Relaxed structures from a DFT study of interstitial Ru in Al7BN8 (Cm)

They can include metastable forms and reference structures, such as a clean host or a free molecule. Learned potentials proposed many of the starting structures, and made any amorphous part.

A periodic cell (Al42B6N48Ru, charge +4, net moment 2 μB), relaxed in HSE06 with forces of up to 0.24 eV/Å left:
97
Lattice="9.7657 0 0.0055 4.8829 -9.1373 0.0027 -0.0177 0 -10.5579" pbc="T T T"
Al 9.715 -0.036 -10.548
N 7.995 -3.051 -10.422
Al 2.69 -1.518 -9.805
Al 2.662 -4.65 -9.74
N 5.323 -4.564 -9.652
Al 7.188 -4.602 -9.699
N 5.346 -1.55 -9.679
Al 7.192 -1.494 -9.714
N 5.47 -7.683 -9.619
Al 7.342 -7.645 -9.623
N 10.338 -7.56 -9.611
Al 12.223 -7.608 -9.632
N 10.433 -4.559 -9.624
N 10.439 -1.535 -9.614
Ru 9.028 -3.023 -8.678
N 2.988 -1.705 -7.999
Al 4.93 -7.568 -7.86
Al 4.875 -1.558 -7.871
Al 9.82 -7.689 -7.84
N 12.804 -7.566 -7.767
N 2.912 -4.788 -7.823
Al 10.703 -4.782 -7.816
Al 4.893 -4.604 -7.844
N 7.746 -4.307 -7.819
N 7.724 -1.789 -7.819
Al 1.131 -1.345 -7.816
N 7.913 -7.667 -7.718
N 10.443 -3.052 -7.088
N 5.537 -6.065 -7.001
Al 7.384 -5.977 -6.962
N 5.546 -3.07 -6.982
N 5.509 -0.076 -7.016
Al 7.364 -0.078 -6.983
N 5.818 -8.941 -6.904
B 12.245 -6.368 -6.864
N 10.649 -6.297 -6.908
Al 2.662 -3.151 -6.946
B 7.134 -3.05 -6.942
B 7.28 -8.607 -6.696
N 7.875 -9.031 -5.383
N 12.769 -6.155 -5.397
N 7.785 -3.045 -5.429
Al 9.783 -9.127 -5.265
Al 4.897 -6.1 -5.257
Al 9.692 -3.046 -5.332
N 7.988 -0.029 -5.268
Al 4.96 -9.115 -5.218
N 7.991 -6.056 -5.244
Al 9.854 -6.122 -5.218
N 3.106 -3.047 -5.231
Al 4.981 -3.048 -5.198
Al 2.473 -4.574 -4.389
N 10.356 -4.541 -4.425
N 10.356 -1.552 -4.426
Al 2.467 -1.526 -4.392
N 5.471 -1.491 -4.354
Al 7.343 -1.503 -4.355
Al 12.249 -7.683 -4.339
N 5.489 -7.591 -4.326
N 10.374 -7.643 -4.328
Al 7.361 -7.511 -4.286
N 5.484 -4.6 -4.35
Al 7.35 -4.577 -4.342
Al 4.94 -7.645 -2.56
Al 9.838 -7.597 -2.56
Al 4.974 -4.578 -2.583
Al 9.814 -4.605 -2.637
N 3.05 -4.457 -2.571
N 3.047 -1.655 -2.564
Al 4.972 -1.527 -2.581
Al 9.816 -1.498 -2.637
N 12.791 -7.779 -2.507
N 7.918 -7.459 -2.482
N 7.912 -4.7 -2.495
N 7.912 -1.403 -2.507
B 2.493 -3.069 -1.941
N 10.631 -3.052 -1.933
Al 7.368 -9.128 -1.729
N 10.594 -9.131 -1.734
B 12.208 -9.133 -1.738
N 5.711 -6.109 -1.733
B 7.324 -6.105 -1.725
N 10.414 -6.068 -1.699
Al 12.25 -6.116 -1.734
N 5.573 -3.054 -1.719
Al 7.425 -3.05 -1.692
N 0.648 -0.034 -1.704
N 2.895 -3.087 -0.255
Al 10.525 -3.051 -0.158
N 7.829 -6.086 -0.087
Al 4.846 -3.061 -0.07
N 7.835 -0.017 -0.107
N 8.022 -9.088 -0.002
Al 9.887 -9.08 -0.01
Al 4.998 -6.17 -0.013
N 12.901 -6.167 -0.012
Al 9.726 -6.072 0.005

A periodic cell (Al42B6N48Ru, charge +3, net moment 1 μB), relaxed in HSE06 with forces of up to 0.19 eV/Å left:
97
Lattice="9.7657 0 0.0055 4.8829 -9.1373 0.0027 -0.0177 0 -10.5579" pbc="T T T"
N 7.991 -9.095 -10.527
Al 9.866 -9.09 -10.525
Al 4.973 -6.106 -10.542
Al 9.721 -6.074 -10.529
N 12.87 -6.073 -10.531
N 8.036 -3.029 -10.469
Al 9.724 0 -10.548
Al 2.601 -4.475 -9.833
Al 7.219 -4.572 -9.697
N 5.386 -4.518 -9.658
Al 2.541 -1.464 -9.662
Al 7.328 -1.415 -9.719
N 5.45 -7.646 -9.6
Al 7.347 -7.628 -9.621
N 10.366 -7.554 -9.603
Al 12.237 -7.545 -9.619
N 10.395 -4.558 -9.606
N 10.392 -1.571 -9.618
N 5.469 -1.518 -9.619
Ru 9.05 -3.136 -8.604
N 2.968 -4.253 -8.016
N 8.147 -1.329 -8.025
Al 4.84 -4.501 -7.877
N 7.93 -7.654 -7.776
Al 9.82 -7.641 -7.845
Al 4.944 -7.511 -7.821
Al 10.898 -4.671 -7.783
N 7.701 -4.329 -7.751
Al 4.959 -1.466 -7.837
N 3.03 -1.206 -7.793
Al 10.042 -1.214 -7.802
N 12.799 -7.472 -7.699
N 10.451 -9.131 -6.969
Al 7.345 -6.065 -6.963
N 5.489 -5.982 -6.993
N 10.412 -2.975 -7.017
Al 2.554 -2.774 -6.967
Al 7.404 -0.04 -6.957
B 7.391 -8.985 -6.946
N 5.788 -8.938 -6.923
N 10.694 -6.237 -6.892
N 5.637 -3.029 -6.94
B 12.157 -6.564 -6.685
B 7.086 -3.354 -6.731
N 7.886 -9.091 -5.385
N 12.75 -6.166 -5.358
N 7.788 -3.086 -5.401
N 3.087 -3.021 -5.255
Al 9.712 -3.043 -5.291
Al 5.001 -9.085 -5.209
Al 9.774 -9.119 -5.245
Al 4.889 -6.084 -5.248
N 7.982 -6.067 -5.246
Al 9.841 -6.102 -5.203
Al 4.948 -3.021 -5.174
N 8.01 -0.018 -5.229
Al 2.469 -4.532 -4.376
N 10.357 -4.536 -4.396
Al 2.476 -1.509 -4.364
N 10.353 -1.536 -4.398
Al 12.241 -7.698 -4.28
N 5.499 -7.562 -4.315
Al 7.376 -7.566 -4.333
N 10.367 -7.627 -4.309
N 5.46 -4.581 -4.33
Al 7.333 -4.624 -4.294
N 5.488 -1.48 -4.335
Al 7.35 -1.495 -4.335
Al 9.833 -4.582 -2.615
Al 4.95 -4.543 -2.55
N 3.047 -1.613 -2.553
Al 4.969 -1.496 -2.563
Al 9.825 -1.47 -2.62
N 12.802 -7.735 -2.487
Al 4.959 -7.609 -2.545
Al 9.823 -7.577 -2.536
N 7.909 -7.446 -2.488
N 7.92 -4.686 -2.483
N 3.038 -4.419 -2.543
N 7.922 -1.388 -2.501
N 10.623 -3.022 -1.87
B 2.496 -2.985 -1.825
Al 7.381 -9.113 -1.699
N 10.59 -9.104 -1.709
B 12.216 -9.076 -1.7
N 5.709 -6.076 -1.713
B 7.327 -6.091 -1.708
N 10.415 -6.051 -1.683
Al 12.255 -6.076 -1.71
N 5.569 -3.02 -1.71
Al 7.402 -3.029 -1.696
N 0.659 -0.001 -1.698
N 2.981 -2.954 -0.254
N 12.737 -9.071 -0.161
Al 10.063 -3.046 -0.171
N 7.84 -6.073 -0.09
Al 4.879 -2.989 -0.03

A periodic cell (Al42B6N48Ru, charge +2), relaxed in HSE06 with forces of up to 0.16 eV/Å left:
97
Lattice="9.7657 0 0.0055 4.8829 -9.1373 0.0027 -0.0177 0 -10.5579" pbc="T T T"
N 7.997 -9.094 -10.523
Al 9.874 -9.097 -10.522
Al 4.984 -6.097 -10.538
Al 9.72 -6.069 -10.53
N 12.879 -6.078 -10.536
N 8.029 -3.033 -10.499
Al 9.725 -0.003 -10.539
Al 2.596 -4.478 -9.835
N 5.389 -4.514 -9.659
Al 2.535 -1.465 -9.658
Al 7.353 -1.436 -9.704
N 5.452 -7.642 -9.6
Al 7.349 -7.622 -9.616
N 10.366 -7.556 -9.606
Al 12.239 -7.548 -9.62
N 10.424 -4.571 -9.647
Al 7.24 -4.546 -9.64
N 10.398 -1.56 -9.624
N 5.48 -1.52 -9.619
Ru 9.095 -3.127 -8.63
N 2.956 -4.256 -8.015
N 8.15 -1.297 -8.019
Al 4.841 -4.503 -7.878
N 7.93 -7.658 -7.771
Al 9.819 -7.633 -7.846
Al 4.941 -7.518 -7.82
Al 10.842 -4.639 -7.798
Al 4.968 -1.465 -7.837
N 3.043 -1.207 -7.792
Al 10.03 -1.222 -7.796
N 12.793 -7.454 -7.701
N 7.663 -4.38 -7.738
N 10.45 -9.12 -6.967
B 7.393 -8.988 -6.952
Al 7.346 -6.058 -6.957
N 5.476 -5.994 -6.986
N 10.436 -2.953 -6.984
Al 2.553 -2.776 -6.963
Al 7.405 -0.029 -6.965
N 5.793 -8.941 -6.923
N 10.685 -6.219 -6.897
N 5.629 -3.026 -6.943
B 7.088 -3.386 -6.77
B 12.149 -6.541 -6.696
N 7.885 -9.094 -5.378
N 12.742 -6.161 -5.357
N 7.782 -3.095 -5.404
Al 9.706 -3.043 -5.296
Al 5.001 -9.091 -5.213
Al 9.772 -9.12 -5.248
Al 4.883 -6.086 -5.248
N 7.978 -6.081 -5.232
Al 9.836 -6.098 -5.205
N 3.095 -3.019 -5.245
Al 4.954 -3.022 -5.181
N 8.009 -0.012 -5.231
Al 2.465 -4.529 -4.377
N 10.354 -4.536 -4.389
Al 2.473 -1.511 -4.362
N 10.35 -1.536 -4.388
Al 12.24 -7.697 -4.283
N 5.494 -7.566 -4.313
Al 7.371 -7.571 -4.325
N 10.366 -7.626 -4.312
N 5.458 -4.584 -4.33
Al 7.334 -4.626 -4.3
N 5.489 -1.479 -4.338
Al 7.353 -1.5 -4.349
Al 9.832 -4.581 -2.609
Al 4.949 -4.544 -2.551
N 3.047 -1.611 -2.551
Al 4.969 -1.497 -2.566
Al 9.821 -1.471 -2.613
N 12.801 -7.735 -2.489
Al 4.957 -7.61 -2.543
Al 9.821 -7.58 -2.539
N 7.908 -7.452 -2.481
N 7.919 -4.69 -2.487
N 3.038 -4.423 -2.544
N 7.919 -1.389 -2.511
N 10.629 -3.02 -1.869
B 2.498 -2.983 -1.815
Al 7.381 -9.115 -1.692
N 10.589 -9.106 -1.711
B 12.217 -9.083 -1.7
N 5.709 -6.077 -1.714
B 7.328 -6.085 -1.696
N 10.415 -6.059 -1.689
Al 12.255 -6.077 -1.708
N 5.566 -3.02 -1.72
Al 7.4 -3.033 -1.69
N 0.658 0.001 -1.695
N 2.994 -2.951 -0.254
N 12.736 -9.078 -0.164
Al 10.042 -3.047 -0.174
N 7.836 -6.065 -0.083
Al 4.89 -2.992 -0.03

A periodic cell (Al42B6N48Ru, charge +1, net moment 1 μB), relaxed in HSE06 with forces of up to 0.13 eV/Å left:
97
Lattice="9.7657 0 0.0055 4.8829 -9.1373 0.0027 -0.0177 0 -10.5579" pbc="T T T"
Al 9.911 -9.118 -10.535
Al 5.028 -6.111 -10.538
N 8.047 -3.046 -10.53
Al 7.395 -4.662 -9.803
Al 7.396 -1.43 -9.802
Al 2.564 -4.585 -9.704
N 10.479 -4.603 -9.733
Al 2.565 -1.508 -9.703
N 10.48 -1.488 -9.733
Al 7.398 -7.675 -9.635
N 5.511 -7.649 -9.621
N 10.394 -7.58 -9.619
Al 12.28 -7.554 -9.632
N 5.518 -4.548 -9.617
N 5.519 -1.543 -9.617
N 8.142 -5.033 -8.13
N 8.144 -1.058 -8.13
Al 9.987 -4.751 -7.987
Al 9.988 -1.341 -7.986
Al 4.956 -7.582 -7.852
Al 9.839 -7.647 -7.85
N 7.938 -7.864 -7.773
N 12.819 -7.366 -7.77
N 3.017 -4.649 -7.811
Al 4.954 -4.593 -7.839
Ru 8.033 -3.045 -7.771
Al 4.954 -1.499 -7.839
N 3.019 -1.447 -7.812
N 10.162 -3.046 -7.087
N 5.766 -9.089 -6.987
B 7.366 -9.125 -6.981
Al 12.275 -8.996 -6.986
Al 7.392 -6.233 -6.989
N 5.559 -6.079 -6.981
N 10.648 -6.138 -6.986
B 12.25 -6.101 -6.98
Al 2.414 -3.046 -7.016
N 5.559 -0.013 -6.981
N 5.714 -3.044 -6.871
B 7.093 -3.047 -6.21
N 12.755 -6.075 -5.399
N 2.989 -0.017 -5.405
Al 4.998 -9.135 -5.262
Al 9.758 -9.133 -5.268
Al 4.875 -6.096 -5.271
N 7.998 -6.087 -5.253
Al 9.881 -6.094 -5.26
N 3.025 -3.046 -5.277
N 7.998 -0.005 -5.253
Al 9.688 -3.046 -5.236
Al 4.872 -3.045 -5.135
N 7.768 -3.046 -4.939
N 5.501 -7.593 -4.369
Al 7.381 -7.61 -4.376
N 10.383 -7.636 -4.367
Al 12.263 -7.619 -4.373
Al 2.461 -4.551 -4.362
N 10.351 -4.543 -4.373
Al 2.461 -1.542 -4.362
N 10.35 -1.549 -4.373
N 5.444 -4.605 -4.321
N 5.444 -1.486 -4.321
Al 7.317 -4.715 -4.205
Al 7.317 -1.376 -4.205
N 12.817 -7.723 -2.552
Al 4.966 -7.619 -2.592
Al 9.85 -7.61 -2.59
N 7.935 -7.506 -2.554
Al 9.854 -4.592 -2.575
Al 9.854 -1.5 -2.574
N 7.937 -4.75 -2.45
Al 4.938 -4.567 -2.537
N 3.032 -4.429 -2.529
N 3.031 -1.663 -2.529
Al 4.938 -1.525 -2.538
N 7.937 -1.342 -2.45
N 10.61 -3.046 -1.765
N 5.571 -9.122 -1.74
Al 7.404 -9.135 -1.712
N 10.606 -9.127 -1.733
B 12.257 -9.087 -1.72
N 5.723 -6.101 -1.735
B 7.375 -6.142 -1.722
N 10.454 -6.106 -1.738
Al 12.287 -6.094 -1.709
B 2.476 -3.046 -1.749
N 5.577 -3.045 -1.715
Al 7.416 -3.046 -1.713
N 12.773 -9.051 -0.211
N 7.89 -6.18 -0.214
N 3.05 -3.046 -0.168
Al 4.913 -9.121 -0.03
Al 9.796 -6.109 -0.028
N 12.952 -6.093 0.007
Al 4.936 -3.046 0.003
Al 9.961 -3.046 -0.006
N 3.186 0.001 0.002

A periodic cell (Al42B6N48Ru), relaxed in HSE06:
97
Lattice="9.7657 0 0.0055 4.8829 -9.1373 0.0027 -0.0177 0 -10.5579" pbc="T T T"
N 8.048 -9.132 -10.548
Al 9.908 -9.115 -10.532
Al 5.024 -6.114 -10.535
N 12.93 -6.098 -10.545
Al 4.919 -3.046 -10.55
N 8.046 -3.046 -10.525
Al 9.941 -3.046 -10.544
Al 7.39 -4.671 -9.782
Al 7.391 -1.421 -9.781
Al 2.566 -4.587 -9.687
N 10.487 -4.601 -9.721
Al 2.566 -1.505 -9.687
N 10.487 -1.491 -9.722
Al 7.399 -7.663 -9.625
N 5.509 -7.648 -9.618
N 10.392 -7.58 -9.616
Al 12.282 -7.567 -9.622
N 5.51 -4.553 -9.62
N 5.51 -1.54 -9.62
N 8.163 -5.135 -8.187
N 8.167 -0.958 -8.185
Al 9.942 -4.73 -7.97
Al 9.946 -1.361 -7.97
Ru 7.997 -3.046 -7.858
N 7.936 -7.885 -7.764
Al 4.95 -7.6 -7.846
Al 9.834 -7.63 -7.844
N 12.816 -7.345 -7.762
N 3.032 -4.646 -7.803
Al 4.966 -4.587 -7.83
N 3.034 -1.451 -7.805
Al 4.966 -1.505 -7.831
N 10.199 -3.046 -7.078
N 5.774 -9.105 -6.984
Al 12.279 -8.991 -6.997
Al 7.396 -6.238 -6.999
N 5.56 -6.089 -6.979
N 10.655 -6.121 -6.982
B 12.25 -6.084 -6.984
Al 2.406 -3.047 -7.013
B 2.485 -0.004 -6.986
N 5.561 -0.003 -6.979
N 5.696 -3.044 -6.872
B 7.143 -3.046 -6.267
N 12.759 -6.07 -5.387
N 2.993 -0.023 -5.394
Al 9.761 -9.133 -5.268
Al 4.878 -6.096 -5.27
N 8.001 -6.09 -5.255
Al 9.885 -6.089 -5.262
N 3.033 -3.046 -5.269
Al 9.683 -3.046 -5.258
Al 0.119 -0.002 -5.267
N 8 -0.002 -5.255
Al 4.886 -3.045 -5.153
N 7.775 -3.046 -4.956
N 5.502 -7.596 -4.366
Al 7.381 -7.612 -4.38
N 10.384 -7.633 -4.364
Al 12.264 -7.617 -4.377
Al 2.463 -4.546 -4.358
N 10.351 -4.539 -4.367
N 10.351 -1.552 -4.368
Al 2.462 -1.546 -4.358
N 5.448 -4.605 -4.321
N 5.448 -1.486 -4.32
Al 7.322 -4.703 -4.221
Al 7.323 -1.389 -4.221
N 12.813 -7.72 -2.555
Al 4.962 -7.622 -2.59
Al 9.846 -7.607 -2.588
N 7.931 -7.51 -2.558
Al 9.852 -4.59 -2.571
Al 9.852 -1.502 -2.571
N 7.933 -4.747 -2.458
Al 4.939 -4.567 -2.54
N 3.031 -4.429 -2.521
N 3.031 -1.662 -2.521
Al 4.94 -1.525 -2.541
N 7.934 -1.345 -2.458
N 10.607 -3.046 -1.754
N 5.565 -9.124 -1.731
Al 7.399 -9.134 -1.705
N 10.599 -9.125 -1.735
B 12.255 -9.088 -1.723
N 5.716 -6.103 -1.738
B 7.373 -6.142 -1.726
N 10.448 -6.104 -1.729
Al 12.282 -6.095 -1.702
B 2.475 -3.046 -1.735
N 5.575 -3.046 -1.714
Al 7.415 -3.046 -1.705
N 12.765 -9.053 -0.231
N 7.881 -6.178 -0.233
N 3.052 -3.046 -0.163
Al 4.905 -9.13 -0.012
Al 9.787 -6.098 -0.01

A periodic cell (Al42B6N48Ru, charge -1, net moment 1 μB), relaxed in HSE06:
97
Lattice="9.7657 0 0.0055 4.8829 -9.1373 0.0027 -0.0177 0 -10.5579" pbc="T T T"
N 8.042 -9.12 -10.542
Al 9.901 -9.109 -10.528
Al 5.018 -6.121 -10.531
Al 9.76 -6.084 -10.542
N 12.925 -6.109 -10.539
Al 4.917 -3.046 -10.547
Al 9.947 -3.046 -10.533
Al -0.005 -0.008 -10.548
Al 7.375 -4.656 -9.787
Al 7.377 -1.437 -9.785
Al 2.577 -4.592 -9.669
N 10.504 -4.595 -9.713
Al 2.577 -1.5 -9.668
N 10.504 -1.496 -9.713
N 5.508 -7.65 -9.614
Al 7.399 -7.646 -9.617
N 10.391 -7.579 -9.612
Al 12.282 -7.583 -9.614
N 5.493 -4.558 -9.627
N 5.493 -1.534 -9.626
N 8.191 -5.186 -8.236
N 8.194 -0.909 -8.232
Ru 7.992 -3.048 -7.989
Al 9.943 -4.67 -7.949
Al 9.945 -1.422 -7.949
N 7.934 -7.893 -7.757
Al 4.95 -7.616 -7.841
Al 9.833 -7.613 -7.839
N 12.815 -7.337 -7.755
N 3.056 -4.652 -7.793
Al 4.981 -4.575 -7.818
Al 4.979 -1.517 -7.818
N 3.055 -1.442 -7.794
N 5.774 -9.123 -6.985
N 10.449 -9.134 -6.976
Al 12.286 -8.997 -7.011
Al 7.403 -6.232 -7.015
N 5.566 -6.095 -6.979
N 10.657 -6.104 -6.982
B 12.253 -6.071 -6.987
Al 2.467 -3.047 -6.973
N 10.353 -3.046 -7.011
B 2.488 -0.019 -6.991
N 5.579 -3.044 -6.808
B 7.093 -3.046 -6.391
N 12.759 -6.065 -5.377
N 2.993 -0.028 -5.384
Al 9.762 -9.136 -5.268
Al 4.879 -6.094 -5.27
N 8.002 -6.092 -5.265
Al 9.886 -6.084 -5.266
Al 9.694 -3.046 -5.276
Al 0.121 -0.008 -5.271
N 8.002 0.001 -5.265
N 3.039 -3.046 -5.214
Al 4.878 -3.045 -5.107
N 7.762 -3.046 -5.048
N 5.5 -7.599 -4.366
Al 7.38 -7.61 -4.386
N 10.382 -7.629 -4.363
Al 12.262 -7.62 -4.383
N 10.342 -4.542 -4.352
N 10.341 -1.549 -4.352
Al 7.328 -4.681 -4.259
N 5.453 -4.616 -4.305
Al 2.453 -4.547 -4.341
Al 2.453 -1.545 -4.342
N 5.453 -1.475 -4.304
Al 7.329 -1.41 -4.258
N 12.806 -7.717 -2.559
Al 4.956 -7.627 -2.589
Al 9.839 -7.602 -2.586
N 7.924 -7.512 -2.562
Al 9.843 -4.589 -2.562
Al 9.843 -1.503 -2.562
N 7.925 -4.745 -2.485
Al 4.94 -4.574 -2.533
N 3.031 -4.435 -2.505
N 3.03 -1.656 -2.506
Al 4.94 -1.518 -2.533
N 7.926 -1.347 -2.484
N 5.554 -9.125 -1.717
Al 7.39 -9.132 -1.694
N 10.593 -9.119 -1.732
B 12.249 -9.09 -1.731
N 5.709 -6.11 -1.736
B 7.366 -6.14 -1.735
N 10.437 -6.103 -1.715
Al 12.273 -6.097 -1.691
B 2.474 -3.046 -1.721
N 5.571 -3.045 -1.714
Al 7.412 -3.046 -1.728
N 10.611 -3.046 -1.748
N 12.756 -9.062 -0.246
N 7.872 -6.168 -0.25
N 3.055 -3.046 -0.155
N 8.078 -3.046 -0.016

A periodic cell (Al42B6N48Ru, charge -2), relaxed in HSE06 with forces of up to 0.12 eV/Å left:
97
Lattice="9.7657 0 0.0055 4.8829 -9.1373 0.0027 -0.0177 0 -10.5579" pbc="T T T"
Al 4.997 -6.074 -10.529
Al 9.749 -6.108 -10.543
N 12.892 -6.097 -10.524
N 7.981 -3.028 -10.538
Al 2.453 -1.539 -9.799
N 5.508 -7.638 -9.669
Al 7.397 -7.57 -9.726
N 10.421 -7.605 -9.655
N 5.453 -1.544 -9.653
Al 7.33 -1.54 -9.663
N 10.347 -1.537 -9.703
Al 12.277 -7.598 -9.64
Al 2.47 -4.622 -9.636
N 10.351 -4.602 -9.624
N 5.479 -4.528 -9.631
Al 7.361 -4.508 -9.62
N 8.092 -7.204 -8.082
N 2.957 -1.642 -7.993
Al 5 -7.63 -7.884
Al 4.943 -4.572 -7.86
Al 9.737 -1.664 -7.948
Al 4.919 -1.495 -7.857
Al 9.878 -7.603 -7.835
N 12.85 -7.489 -7.803
N 3.044 -4.746 -7.804
Al 9.805 -4.617 -7.846
N 7.889 -4.314 -7.776
N 7.874 -1.668 -7.832
B 2.23 -0.569 -7.194
N 0.682 -0.169 -7.161
N 5.535 -6.085 -7.007
N 10.665 -6.085 -7.004
B 12.26 -6.091 -6.996
Al 7.369 -5.944 -6.988
Al 2.476 -3.155 -6.988
N 10.409 -3.097 -7.01
N 5.681 -3.035 -7.025
B 7.329 -3.004 -7.035
N 5.622 -0.03 -7.025
Al 7.44 -0.002 -6.986
Ru 7.857 -8.313 -6.217
N 12.797 -6.058 -5.414
N 7.887 -3.002 -5.417
Al 5.139 -9.113 -5.292
N 12.986 -9.114 -5.262
Al 4.903 -6.057 -5.283
Al 9.926 -6.124 -5.263
N 3.147 -3.02 -5.268
Al 5.035 -3.007 -5.264
Al 9.779 -3.039 -5.286
Al 9.814 -9.065 -5.189
N 8.04 -6.033 -5.225
Al 12.373 -7.62 -4.355
N 5.521 -4.56 -4.365
Al 2.513 -4.532 -4.372
Al 7.405 -4.527 -4.364
N 10.402 -4.537 -4.37
N 5.583 -1.504 -4.366
Al 7.435 -1.456 -4.376
N 10.41 -1.546 -4.365
N 10.54 -7.565 -4.31
N 5.423 -7.529 -4.297
Al 2.526 -1.568 -4.255
N 8.138 -9.062 -4.202
Al 7.299 -7.423 -4.108
Al 9.823 -7.588 -2.607
Al 9.849 -4.582 -2.593
Al 4.969 -4.54 -2.585
Al 4.936 -1.516 -2.621
Al 9.873 -1.508 -2.584
N 12.822 -7.756 -2.469
Al 4.945 -7.602 -2.523
N 7.938 -4.604 -2.532
N 3.056 -4.491 -2.537
N 7.954 -1.359 -2.515
N 7.914 -7.271 -2.354
N 3.032 -1.812 -2.417
Al 7.451 -9.116 -1.853
N 5.594 -9.129 -1.743
N 10.588 -9.13 -1.747
B 12.238 -9.12 -1.727
N 10.433 -6.082 -1.702
Al 12.265 -6.105 -1.693
N 5.701 -6.042 -1.711
B 2.485 -3.085 -1.705
N 10.589 -3.068 -1.741
N 5.553 -3.022 -1.727
Al 7.389 -2.998 -1.716
B 7.37 -6.017 -1.648
N 7.869 -5.992 -0.139
N 2.981 -3.12 -0.146
N 7.887 -0.005 -0.13
N 8.012 -9.125 -0.032
Al 9.893 -9.126 0.006
Al 9.869 -3.083 -0.014
Al 4.878 -3.046 -0.019
Al 0.027 -0.007 -0.031

A periodic cell (Al42B6N48Ru, charge +5, net moment 3 μB), relaxed in DD-RSH-CAM:
97
Lattice="9.7657 0 0.0055 4.8829 -9.1373 0.0027 -0.0177 0 -10.5579" pbc="T T T"
N 7.991 -9.103 -10.542
Al 9.851 -9.051 -10.537
Al 9.667 -6.036 -10.529
N 2.965 -2.973 -10.455
N 7.82 -3.069 -10.346
Al 7.053 -4.651 -9.691
Al 3.143 -4.582 -9.654
Al 7.235 -1.379 -9.731
N 5.452 -7.714 -9.6
Al 7.341 -7.653 -9.619
Al 12.217 -7.558 -9.63
N 10.349 -7.521 -9.612
N 5.204 -4.569 -9.622
N 10.24 -4.496 -9.565
N 10.414 -1.607 -9.644
N 5.412 -1.478 -9.588
Al 2.627 -1.392 -9.546
Ru 8.932 -3.128 -8.759
N 8.193 -1.422 -8.063
N 2.992 -4.41 -7.855
N 7.943 -7.699 -7.776
Al 9.833 -7.671 -7.847
Al 4.953 -7.552 -7.823
Al 10.911 -4.74 -7.841
N 7.696 -4.333 -7.798
Al 4.945 -1.484 -7.797
Al 10.16 -1.265 -7.821
N 12.809 -7.513 -7.717
Al 4.869 -4.554 -7.744
N 3.013 -1.24 -7.721
N 10.375 -3.04 -7.123
N 5.536 -6.044 -6.975
Al 2.547 -2.852 -6.963
Al 7.427 -0.056 -6.967
N 5.595 -0.026 -6.973
N 5.786 -8.973 -6.914
B 7.397 -9.005 -6.908
N 10.699 -6.273 -6.9
Al 7.379 -6.125 -6.946
N 5.641 -3.05 -6.924
B 12.168 -6.59 -6.701
B 7.078 -3.367 -6.719
N 7.897 -9.098 -5.378
N 12.762 -6.221 -5.368
N 7.789 -3.121 -5.425
Al 9.709 -3.088 -5.336
N 3.077 -3.049 -5.26
Al 4.989 -9.122 -5.21
Al 4.899 -6.132 -5.233
N 7.989 -6.092 -5.238
Al 9.846 -6.138 -5.21
Al 4.936 -3.045 -5.154
N 8.007 -0.062 -5.242
Al 4.906 -0.003 -5.242
Al 2.455 -4.597 -4.458
N 10.349 -4.566 -4.414
N 10.34 -1.583 -4.423
Al 2.458 -1.516 -4.428
N 10.369 -7.652 -4.305
Al 12.236 -7.738 -4.285
N 5.5 -7.608 -4.316
Al 7.374 -7.586 -4.324
Al 7.331 -4.653 -4.297
N 5.46 -4.609 -4.334
N 5.492 -1.511 -4.335
Al 7.35 -1.53 -4.339
Al 4.94 -7.655 -2.563
Al 4.953 -4.56 -2.561
Al 9.806 -4.609 -2.622
N 3.024 -4.42 -2.611
N 3.033 -1.686 -2.606
Al 4.976 -1.527 -2.573
Al 9.808 -1.51 -2.626
N 12.783 -7.756 -2.486
Al 9.815 -7.589 -2.539
N 7.899 -7.478 -2.48
N 7.901 -4.698 -2.474
N 7.912 -1.434 -2.491
B 2.413 -3.05 -2.27
N 10.682 -3.061 -1.932
N 10.571 -9.127 -1.711
B 12.198 -9.094 -1.708
N 5.686 -6.108 -1.737
B 7.301 -6.127 -1.719
N 10.391 -6.056 -1.671
Al 12.22 -6.089 -1.71
Al 7.389 -3.056 -1.674
N 5.543 -3.044 -1.678
N 0.647 -0.044 -1.715
Al 2.476 -0.015 -1.71
N 12.725 -9.092 -0.159
N 7.773 -6.088 -0.085
Al 10.896 -3.101 -0.127
Al 4.997 -6.228 -0.029
N 12.899 -6.121 0.002
Al 4.856 -2.933 -0.013
Al 9.734 -0.061 -0.012
